First-principles data

NiSi (Pnma, orthorhombic), randomly distributed substitutional Ni on Si sites, 6% of Si sites, equivalent to 3.1 per 100 total lattice sites by PBEsol (remark: a cell changed shape, which a film might not allow) -> density 6.27 g/cm³, volume change from the perfect crystal with as many sites (uncertain by 0.5 points or more) -0.8 %